HSE06 with spin–orbit coupling predicts that n-type carriers in HfYF7 (space group #4) has a Seebeck coefficient at 300 K (doping 1e+18 per cm³) of -621 μV/K, a Seebeck coefficient at 300 K (doping 1e+19 per cm³) of -424 μV/K, a Seebeck coefficient at 300 K (doping 1e+20 per cm³) of -232 μV/K and a Seebeck coefficient at 300 K (doping 1e+21 per cm³) of -82 μV/K.

HSE06 with spin–orbit coupling predicts that n-type carriers in CuLaBaSe3 (space group #63) has a Seebeck coefficient at 300 K (doping 1e+18 per cm³) of -422 μV/K, a Seebeck coefficient at 300 K (doping 1e+19 per cm³) of -230 μV/K and a Seebeck coefficient at 300 K (doping 1e+20 per cm³) of -78 μV/K.

HSE06 with spin–orbit coupling gives n-type carriers in NaHF2 (space group #166) a Seebeck coefficient at 300 K (doping 1e+18 per cm³) of -433 μV/K, a Seebeck coefficient at 300 K (doping 1e+19 per cm³) of -240 μV/K and a Seebeck coefficient at 300 K (doping 1e+20 per cm³) of -83 μV/K.

r2SCAN with spin–orbit coupling gives hole carriers in SnTl2O3 (space group #62) a Seebeck coefficient at 300 K (doping 1e+18 per cm³) of 595 μV/K, a Seebeck coefficient at 300 K (doping 1e+19 per cm³) of 397 μV/K, a Seebeck coefficient at 300 K (doping 1e+20 per cm³) of 199 μV/K and a Seebeck coefficient at 300 K (doping 1e+21 per cm³) of 20 μV/K.

HSE06 with spin–orbit coupling predicts that n-type carriers in α-Sn2P2O7 has a Seebeck coefficient at 300 K (doping 1e+18 per cm³) of -534 μV/K, a Seebeck coefficient at 300 K (doping 1e+19 per cm³) of -337 μV/K, a Seebeck coefficient at 300 K (doping 1e+20 per cm³) of -157 μV/K and a Seebeck coefficient at 300 K (doping 1e+21 per cm³) of -50 μV/K.

r2SCAN with spin–orbit coupling predicts that holes in PbS3 (space group P21/m) (remark: The undoped crystal's own electrons and holes change the coefficient by 10 μV/K or more up to 10¹⁸ per cm³ at 600 K and up to 10¹⁹ at 900 K, and the second set's often at heavier doping and lower temperature too. Those values hang on the gap, and on giving electrons and holes the same relaxation time. r2SCAN usually makes a gap too narrow. HSE06 gives these bands a gap of 0.60 eV) has a Seebeck coefficient at 300 K (doping 1e+18 per cm³) of 386 μV/K, a Seebeck coefficient at 300 K (doping 1e+19 per cm³) of 198 μV/K, a Seebeck coefficient at 300 K (doping 1e+20 per cm³) of 62 μV/K and a Seebeck coefficient at 300 K (doping 1e+21 per cm³) of 33 μV/K.

HSE06 with spin–orbit coupling predicts that hole carriers in AgY3O6 (space group #2) has a Seebeck coefficient at 300 K (doping 1e+18 per cm³) of 706 μV/K, a Seebeck coefficient at 300 K (doping 1e+19 per cm³) of 508 μV/K, a Seebeck coefficient at 300 K (doping 1e+20 per cm³) of 309 μV/K and a Seebeck coefficient at 300 K (doping 1e+21 per cm³) of 106 μV/K.

r2SCAN with spin–orbit coupling gives holes in CuGa2AsS2 (space group I-4m2) (remark: The undoped crystal's own electrons and holes change the coefficient by 10 μV/K or more up to 10¹⁹ per cm³ at 600 K and up to 10¹⁹ at 900 K, and the second set's often at heavier doping and lower temperature too. Those values, of which some even have their sign reversed, hang on the gap, and on giving electrons and holes the same relaxation time. r2SCAN usually makes a gap too narrow. HSE06 gives these bands a gap of 1.14 eV) a Seebeck coefficient at 300 K (doping 1e+18 per cm³) of 547 μV/K, a Seebeck coefficient at 300 K (doping 1e+19 per cm³) of 351 μV/K, a Seebeck coefficient at 300 K (doping 1e+20 per cm³) of 174 μV/K and a Seebeck coefficient at 300 K (doping 1e+21 per cm³) of 64 μV/K.

r2SCAN with spin–orbit coupling predicts that holes in Na2S5 (space group Pnma) has a Seebeck coefficient at 300 K (doping 1e+18 per cm³) of 643 μV/K, a Seebeck coefficient at 300 K (doping 1e+19 per cm³) of 445 μV/K, a Seebeck coefficient at 300 K (doping 1e+20 per cm³) of 252 μV/K and a Seebeck coefficient at 300 K (doping 1e+21 per cm³) of 78 μV/K.

HSE06 with spin–orbit coupling predicts that electrons in Na2Ga2GeS6 (space group Fdd2) has a Seebeck coefficient at 300 K (doping 1e+18 per cm³) of -351 μV/K, a Seebeck coefficient at 300 K (doping 1e+19 per cm³) of -168 μV/K, a Seebeck coefficient at 300 K (doping 1e+20 per cm³) of -74 μV/K and a Seebeck coefficient at 300 K (doping 1e+21 per cm³) of -21 μV/K.

r2SCAN with spin–orbit coupling gives n-type carriers in GaCd2CuS4 (space group #8) (remark: The undoped crystal's own electrons and holes change the coefficient by 10 μV/K or more up to 10¹⁸ per cm³ at 600 K and up to 10¹⁹ at 900 K, and the second set's often at heavier doping and lower temperature too. Those values hang on the gap, and on giving electrons and holes the same relaxation time. r2SCAN usually makes a gap too narrow. HSE06 gives these bands a gap of 1.13 eV) a Seebeck coefficient at 300 K (doping 1e+18 per cm³) of -249 μV/K, a Seebeck coefficient at 300 K (doping 1e+19 per cm³) of -97 μV/K and a Seebeck coefficient at 300 K (doping 1e+20 per cm³) of -33 μV/K.

r2SCAN with spin–orbit coupling gives n-type carriers in SrBa2O3 (space group #70) a Seebeck coefficient at 300 K (doping 1e+18 per cm³) of -519 μV/K, a Seebeck coefficient at 300 K (doping 1e+19 per cm³) of -323 μV/K, a Seebeck coefficient at 300 K (doping 1e+20 per cm³) of -142 μV/K and a Seebeck coefficient at 300 K (doping 1e+21 per cm³) of -33 μV/K.

HSE06 with spin–orbit coupling gives hole carriers in Hf2Ba3Se7 (space group #139) a Seebeck coefficient at 300 K (doping 1e+18 per cm³) of 499 μV/K, a Seebeck coefficient at 300 K (doping 1e+19 per cm³) of 303 μV/K, a Seebeck coefficient at 300 K (doping 1e+20 per cm³) of 126 μV/K and a Seebeck coefficient at 300 K (doping 1e+21 per cm³) of 91 μV/K.

HSE06 with spin–orbit coupling gives n-type carriers in RhPSe (space group #198) a Seebeck coefficient at 300 K (doping 1e+18 per cm³) of -695 μV/K, a Seebeck coefficient at 300 K (doping 1e+19 per cm³) of -498 μV/K, a Seebeck coefficient at 300 K (doping 1e+20 per cm³) of -304 μV/K and a Seebeck coefficient at 300 K (doping 1e+21 per cm³) of -136 μV/K.

r2SCAN with spin–orbit coupling gives n-type carriers in Ho2O2CN2 (space group #164) a Seebeck coefficient at 300 K (doping 1e+18 per cm³) of -455 μV/K, a Seebeck coefficient at 300 K (doping 1e+19 per cm³) of -261 μV/K, a Seebeck coefficient at 300 K (doping 1e+20 per cm³) of -100 μV/K and a Seebeck coefficient at 300 K (doping 1e+21 per cm³) of -45 μV/K.

HSE06 with spin–orbit coupling predicts that n-type carriers in BaBPO5 (space group #154) has a Seebeck coefficient at 300 K (doping 1e+18 per cm³) of -400 μV/K, a Seebeck coefficient at 300 K (doping 1e+19 per cm³) of -210 μV/K and a Seebeck coefficient at 300 K (doping 1e+20 per cm³) of -67 μV/K.

HSE06 with spin–orbit coupling predicts that holes in beta-V2O5 (space group P21/m) has a Seebeck coefficient at 300 K (doping 1e+18 per cm³) of 712 μV/K, a Seebeck coefficient at 300 K (doping 1e+19 per cm³) of 514 μV/K, a Seebeck coefficient at 300 K (doping 1e+20 per cm³) of 320 μV/K and a Seebeck coefficient at 300 K (doping 1e+21 per cm³) of 149 μV/K.

HSE06 with spin–orbit coupling gives hole carriers in Ga2SeS2 (space group #44) a Seebeck coefficient at 300 K (doping 1e+18 per cm³) of 546 μV/K, a Seebeck coefficient at 300 K (doping 1e+19 per cm³) of 349 μV/K, a Seebeck coefficient at 300 K (doping 1e+20 per cm³) of 168 μV/K and a Seebeck coefficient at 300 K (doping 1e+21 per cm³) of 54 μV/K.

r2SCAN with spin–orbit coupling gives holes in S (space group P3221) a Seebeck coefficient at 300 K (doping 1e+18 per cm³) of 610 μV/K, a Seebeck coefficient at 300 K (doping 1e+19 per cm³) of 414 μV/K, a Seebeck coefficient at 300 K (doping 1e+20 per cm³) of 233 μV/K and a Seebeck coefficient at 300 K (doping 1e+21 per cm³) of 98 μV/K.

r2SCAN with spin–orbit coupling gives n-type carriers in ZnMg3O4 (space group #221) a Seebeck coefficient at 300 K (doping 1e+18 per cm³) of -341 μV/K, a Seebeck coefficient at 300 K (doping 1e+19 per cm³) of -157 μV/K and a Seebeck coefficient at 300 K (doping 1e+20 per cm³) of -43 μV/K.

HSE06 with spin–orbit coupling predicts that holes in CdSe (space group P63mc) has a Seebeck coefficient at 300 K (doping 1e+18 per cm³) of 511 μV/K, a Seebeck coefficient at 300 K (doping 1e+19 per cm³) of 314 μV/K, a Seebeck coefficient at 300 K (doping 1e+20 per cm³) of 134 μV/K and a Seebeck coefficient at 300 K (doping 1e+21 per cm³) of 32 μV/K.

HSE06 with spin–orbit coupling predicts that hole carriers in InBa2SbO6 (space group #225) has a Seebeck coefficient at 300 K (doping 1e+18 per cm³) of 730 μV/K, a Seebeck coefficient at 300 K (doping 1e+19 per cm³) of 532 μV/K, a Seebeck coefficient at 300 K (doping 1e+20 per cm³) of 336 μV/K and a Seebeck coefficient at 300 K (doping 1e+21 per cm³) of 151 μV/K.

r2SCAN with spin–orbit coupling gives holes in LiCaGaF6 (space group P-31c) (remark: The holes are so heavy that they may hop rather than move in bands, which the calculation assumes) a Seebeck coefficient at 300 K (doping 1e+18 per cm³) of 886 μV/K, a Seebeck coefficient at 300 K (doping 1e+19 per cm³) of 688 μV/K, a Seebeck coefficient at 300 K (doping 1e+20 per cm³) of 490 μV/K and a Seebeck coefficient at 300 K (doping 1e+21 per cm³) of 295 μV/K.

r2SCAN with spin–orbit coupling gives n-type carriers in WSeS (space group #164) (remark: The undoped crystal's own electrons and holes change the coefficient by 10 μV/K or more up to 10¹⁹ per cm³ at 900 K, and the second set's often at heavier doping and lower temperature too. Those values hang on the gap, and on giving electrons and holes the same relaxation time. r2SCAN usually makes a gap too narrow. HSE06 gives these bands a gap of 0.96 eV) a Seebeck coefficient at 300 K (doping 1e+18 per cm³) of -503 μV/K, a Seebeck coefficient at 300 K (doping 1e+19 per cm³) of -305 μV/K, a Seebeck coefficient at 300 K (doping 1e+20 per cm³) of -115 μV/K and a Seebeck coefficient at 300 K (doping 1e+21 per cm³) of -40 μV/K.